gas-phase ligand-exchange reaction Al(CH3)2Cl + Al(C2H5)3 → Al(C2H5)(CH3)2 + Al(C2H5)2Cl
functional: ωB97X-D3(BJ)
change in entropy from reactants to products at 298 K and 1 bar: 6.7 J/(mol K)
ZPE correction to ΔH_rxn: 0.6 kJ/mol

the gas-phase ligand exchange BCl3 + SiH4 → BHCl2 + SiH3Cl
functional: ωB97X-D3(BJ)
change in entropy from reactants to products at 298 K and 1 bar: 24.5 J/(mol K)
ZPE correction to ΔH_rxn: 5.9 kJ/mol